Computed values

When monoclinic Nb$_{3}$Se$_{5}$Cl$_{7}$ [P2$_{1}$/m, No. 11] is calculated with PBE0 (remark: it relaxed far from the starting structure), the lattice constant a is 9.091 Å, the b-axis length is 12.557 Å, the unit-cell edge length c is 8.505 Å and the β is 105.70 °.